Within HISS, As substituting for Se (site 1 of 5) in Nb2W2S3Se5 [Pm] (1 in 10) is found to have a mean density of states in a window of roughly ±0.4 eV centred on EF of 0.283 states/eV per atom. Fe on the Ta site (Fe_Ta) in γ′-TaCo₃ (1/8 substitution) was studied in r2SCAN, where its mean density of states in a window of roughly ±0.4 eV centred on EF equals 0.638 states/eV per atom, its near-EF spin polarization equals -80.59 %, its total magnetization of the cell equals 21.13 Bohr magnetons and its largest local magnetic moment (spin contribution) equals 3.075 Bohr magnetons. La2Y2O [P4/mmm] was studied in HLE17, where its mean density of states in a window of roughly ±0.4 eV centred on EF equals 1.628 states/eV per atom. Within HSE06, Ti₄NiBi₂ [I4/mcm, tetragonal] is found to have a mean density of states in a window of roughly ±0.4 eV centred on EF of 0.637 states/eV per atom. Within r2SCAN, S on the O site (S_O) (3-fold site) in TmC₃O₆H₃ [R3m, rhombohedral] (16.7% S doping) is found to have a mean density of states in a window of roughly ±0.4 eV centred on EF of 0.140 states/eV per atom, a near-EF spin polarization of -55.17 %, a total magnetization of the cell of 2 Bohr magnetons and a largest local magnetic moment (spin contribution) of 1.887 Bohr magnetons. Pd4Bi4TeSe3 [R3] was studied in optB88-vdW, where its mean density of states in a window of roughly ±0.4 eV centred on EF equals 0.431 states/eV per atom and its enthalpy of mixing ΔH_mix from the P213 end members PdBiSe and PdBiTe equals 7.398 meV atom⁻¹. CaIr₂Zn₄ [I4/mmm, tetragonal] was studied in r²SCAN+SOC, where its mean density of states in a window of roughly ±0.4 eV centred on EF equals 0.494 states/eV per atom. Within LDA, Zr₄Zn₆AlSn₅ [Fmmm, orthorhombic] is found to have a mean density of states in a window of roughly ±0.4 eV centred on EF of 0.427 states/eV per atom. Ca substituting for Nb in Nb2AlC MAX phase [P63/mmc] (1 in 16) was studied in r²SCAN+SOC, where its mean density of states in a window of roughly ±0.4 eV centred on EF equals 0.340 states/eV per atom. Within PBEsol, Au₃Ag₁₂Cu [P4/mmm, tetragonal] (remark: doubtful) is found to have a mean density of states in a window of roughly ±0.4 eV centred on EF of 0.290 states/eV per atom. Pb on the Al site (Pb_Al) (9-fold site) in La₃Cu₂Al₃ [P2₁/m, monoclinic] (1/12 substitution) was studied in LDA, where its mean density of states in a window of roughly ±0.4 eV centred on EF equals 0.795 states/eV per atom. A neutral Rb vacancy in Rb2OsF6 [P-3m1] (27-atom cell) was studied in r2SCAN, where its mean density of states in a window of roughly ±0.4 eV centred on EF equals 0.198 states/eV per atom, its near-EF spin polarization equals -99.96 % and its total magnetization of the cell equals 7 Bohr magnetons. La₂PdSi₃ [Fmmm, orthorhombic] was studied in TM, where its mean density of states in a window of roughly ±0.4 eV centred on EF equals 0.463 states/eV per atom. Within r2SCAN, Zn on the Al site (Zn_Al) in Zr₃AlC₂ MAX phase (1/6 substitution) is found to have a mean density of states in a window of roughly ±0.4 eV centred on EF of 0.333 states/eV per atom. Within HSE06, a neutral Li interstitial (Liᵢ) in LiSrZnF₆ [P312, trigonal] (27-atom simulation cell) is found to have a mean density of states in a window of roughly ±0.4 eV centred on EF of 0.422 states/eV per atom. Zr₂RuRh [Amm2, orthorhombic] was studied in HSE06, where its mean density of states in a window of roughly ±0.4 eV centred on EF equals 0.413 states/eV per atom. Within PBEsol, Ga on the Si site (Ga_Si) in LaMn₂BSi₂ [P4/mmm, tetragonal] (1/8 substitution) is found to have a mean density of states in a window of roughly ±0.4 eV centred on EF of 0.595 states/eV per atom, a near-EF spin polarization of -17.74 %, a total magnetization of the cell of 4.464 Bohr magnetons and a largest local magnetic moment (spin contribution) of 0.634 Bohr magnetons. Cu on the Zn site (Cu_Zn) in Nb₄ZnSnC₂ [P6̄m2, hexagonal] (1/4 substitution) was studied in HSE03, where its mean density of states in a window of roughly ±0.4 eV centred on EF equals 0.406 states/eV per atom. Within HSE06, P substituting for C in Ti6GaC [R-3] (1 in 4) is found to have a mean density of states in a window of roughly ±0.4 eV centred on EF of 0.609 states/eV per atom. Na on the Ta site (Na_Ta) in alpha-Ta₂C (1/18 substitution) was studied in AM05, where its mean density of states in a window of roughly ±0.4 eV centred on EF equals 0.394 states/eV per atom. Within optB88-vdW, neutral antisite Rh on the La sublattice (Rh_La) in La₂Rh₃Al [R3̄m, rhombohedral] (24-atom simulation cell) is found to have a mean density of states in a window of roughly ±0.4 eV centred on EF of 0.518 states/eV per atom. Within r2SCAN, In substituting for Hf in HfSn3S7Te [P3m1] (1 in 4) is found to have a mean density of states in a window of roughly ±0.4 eV centred on EF of 0.204 states/eV per atom. A neutral Ni vacancy in Ni3Bi2Se2 [I213] (28-atom cell) was studied in rMS-RPBEl, where its mean density of states in a window of roughly ±0.4 eV centred on EF equals 0.349 states/eV per atom. A neutral Pt-on-Ni antisite in Fe2Co2PtNi [P3m1] (36-atom cell) was studied in r2SCAN, where its mean density of states in a window of roughly ±0.4 eV centred on EF equals 0.570 states/eV per atom, its near-EF spin polarization equals -56.29 %, its total magnetization of the cell equals 63.14 Bohr magnetons and its largest local magnetic moment (spin contribution) equals 3.116 Bohr magnetons. Zr on the La site (Zr_La) in LaYZnAl [F4̄3m, cubic] (1/8 substitution) was studied in HSE06, where its mean density of states in a window of roughly ±0.4 eV centred on EF equals 0.529 states/eV per atom. LaFeCoB₂ [I4̄m2, tetragonal] was studied in HSEsol (remark: doubtful: the average over energy may be far from the value at the Fermi level itself, and can even change the other way), where its mean density of states in a window of roughly ±0.4 eV centred on EF equals 0.219 states/eV per atom. Within LDA, Hf₄InN₃ [P6₃/mmc, hexagonal] is found to have a mean density of states in a window of roughly ±0.4 eV centred on EF of 0.248 states/eV per atom. RhIn₅ [I4/mcm, tetragonal] was studied in r2SCAN, where its mean density of states in a window of roughly ±0.4 eV centred on EF equals 0.392 states/eV per atom. Si substituting for C in Ta3CN2 [P-6m2] (1 in 8) was studied in PBEsol, where its mean density of states in a window of roughly ±0.4 eV centred on EF equals 0.427 states/eV per atom. Within r²SCAN+SOC, Ti8Ta8C15N [Fmm2] is found to have a mean density of states in a window of roughly ±0.4 eV centred on EF of 0.270 states/eV per atom. Within r²SCAN+SOC, a neutral Ta vacancy defect (Vac_Ta) in KBaTa₂O₆ [Fm3̄m, cubic] (30-atom simulation cell) is found to have a mean density of states in a window of roughly ±0.4 eV centred on EF of 0.472 states/eV per atom. MnSnSb2O8 [Cmmm] was studied in r2SCAN (remark: not the ground state), where its mean density of states in a window of roughly ±0.4 eV centred on EF equals 0.155 states/eV per atom, its near-EF spin polarization equals 89.27 % and its largest local magnetic moment (spin contribution) equals 4.235 Bohr magnetons.